First-principles data

Task: estimate the r2SCAN result for hexagonal Pt3Ni3V in P6_3/m, #176.
Answer: saturation magnetization 0.26 T and spin polarisation at the Fermi level -54 %